With PBE+U, we obtain for a 2D sheet of Cr4O4BrCl3 (remark: doubtful: it includes the strain energy of another functional's geometry) an energy of mixing from CrOBr and CrOCl as such sheets of -0.647 meV/atom.